{"formula": "TaMo2O6", "sg": "P42/mnm", "xc": "r²SCAN+rVV10", "E_form [eV/atom]": -2.42}